TM predicts that K<sub>2</sub>BiSbS<sub>2</sub>Se<sub>2</sub> [Cm, no. 8] (remark: doubtful: it includes the strain energy of another functional's geometry) has a ΔE<sub>mix</sub> vs. Cm KBiSSe and Cm KSbSSe of 2.297 meV atom⁻¹.